Calculated properties

compound, case, method, remark, ¹¹⁵In C_Q [MHz]
a-InZnO (In:Zn = 5:1), "In atom (bonded to 6 O at 2.16 to 2.32 Å), defect-free, quenched sample 5", HSE06 on r²SCAN geometries, "such values missed their lab check, which had only other elements; a learned potential made the glass; the sign means little, as η is near 1", -131